First-principles data

| Crystal | Symmetry | System | Method | ⁵⁷Fe Δδ$_{IS}$ (max − min over sites) [mm/s] | ⁵⁷Fe Mössbauer quadrupole splitting ΔE$_Q$ [mm/s] |
|---|---|---|---|---|---|
| Fe2TiO6 | P312 | element: Fe | r²SCAN | 0.72 | 0.24 |
| AgFeCl5 | P-1 | element: Fe | r2SCAN+rVV10 | 0.00 | 0.59 |
| BaFe$_2$O$_4$ | Ama2, #40 | element: Fe | r²SCAN | 0.00 | 0.42 |
| MgFe$_2$O$_4$ | R3m, #160 | element: Fe | r²SCAN | 0.09 | 0.43 |